Sn3SiSe5O3 in C2 by PBEsol+D3(BJ) (remark: doubtful: it includes the strain energy of another functional's geometry) => E_mix (ref. Sn3SiO8 and Sn3SiSe8, both C222) 305.4 meV/atom